DFT results

Q: What does r2SCAN+SOC give for tetragonal ScAu4Zn3 (P4/mmm)?
A: The DOS near EF (about ±0.4 eV) is 0.345 states/eV per atom.

Q: What does DFT (LDA) give for a neutral O vacancy defect (v(O)) (site 2 of 3) in monoclinic Sr2HfSnO6 (P21/c) (simulation box of 40 atoms)?
A: The calculated maximum gap around the Fermi energy is 2.604 eV and the calculated energy gap between occupied and unoccupied states is 2.604 eV.

Q: What does HSE12s give for tetragonal TaCo3 (I4/mmm)?
A: The calculated bandgap energy is 0.0 eV.

Q: What does DFT-HSE06 give for the (110) surface of Ta3Nb4Rh (P4/mmm) (9.2 Å film) (remark: doubtful: it includes the strain energy of another functional's geometry)?
A: The surface formation energy is 2.5 J m-2.

Task: estimate the MACE-MPA-0+D3(BJ) (machine-learned potential) result for orthorhombic Cs2HgTe2 (Ibam).
Answer: formation energy -0.8 eV atom⁻¹

Task: estimate the r2SCAN+rVV10 result for hexagonal Ba4Rh2AuZn (P-6m2).
Answer: atomic volume 37 Å³ per atom

Task: estimate the DFT-r2SCAN result for a (100)-oriented tetragonal LaRuNiAs2 surface (P4/nmm) (4.2 Å thick).
Answer: calculated bandgap energy 0.0 eV

Task: estimate the DFT-r2SCAN result for the (010) surface of Ta2NbW3 (Cmmm) (13.6 Å film).
Answer: DOS near EF (about ±0.2 eV) 0.798 states/eV per atom

Task: estimate the MS-B86bl result for neutral interstitial Cu (Cu(i)) in tetragonal ordered Cs0.5K0.5MgSb (P4mm) (24-atom cell, chemical potentials of the pure elements) (remark: doubtful: it includes the strain energy of another functional's geometry).
Answer: energy of formation 2.1 eV

Q: What does PET-OMAD-S (machine-learned potential) give for the (10-11) surface of Hf5N4 (R-3m) (8.2 Å film) (remark: doubtful: the cells may differ in a second way, such as a distortion that only some of them made, so their differences needn't come from the stated change)?
A: The surface formation energy is 2.3 J m-2.

Task: estimate the HISS result for a neutral Ca vacancy defect (v(Ca)) (next to 7 Cu) in orthorhombic Ca4Cu3Al (Pmm2) (simulation box of 32 atoms).
Answer: DOS near EF (about ±0.4 eV) 0.496 states/eV per atom

Task: estimate the DFT-HSE06 result for rhombohedral Al3PO7 (R3m).
Answer: calculated maximum gap around the Fermi energy 7.458 eV and calculated energy gap between occupied and unoccupied states 7.458 eV

Task: estimate the DFT-r2SCAN result for a (110)-oriented tetragonal NiAl4 surface (I4/mmm) (7.8 Å thick).
Answer: vacuum work function 4.6 eV

Q: What does r2SCAN+rVV10 give for an atomically thin sheet of rhombohedral H3OBr (R3m) (3-layer slab)?
A: The cleavage energy is 0.3 J m-2.

Q: What does r2SCAN+D3(BJ) give for S on the Se site (S(Se)) in rhombohedral Sb3Se2 (R-3m) (1 out of 14)?
A: The DOS near EF (about ±0.4 eV) is 0.490 states/eV per atom.

Task: estimate the DFT (LDA) result for the (010) surface of RbAgH2Br4 (I222) (12.1 Å film).
Answer: E_vac − E_CBM 2.9 eV